DFT results

[HISS] one N atom replacing one O atom in amorphous In-Ga-Zn oxide (In:Ga:Zn atomic ratio 4:1:1), first shell of the O site before the defect is introduced: Zn at 2.02 Å, In at 2.16, 2.16 and 2.39 Å (remark: a learned potential made the glass; not checked against measurements, and a related check on crystals missed; a single hole may be bound too weakly; one site in one model): transition level below conduction band (+1/0) = 1.26 eV, transition level below conduction band (0/-1) = 0.93 eV, transition level above valence band (+1/0) = 1.84 eV, transition level above valence band (0/-1) = 2.17 eV